Hf2Co2Ag (P4/mbm, no. 127) was studied in PET-OMat-S (machine-learned potential), where its bulk elastic modulus equals 143 GPa.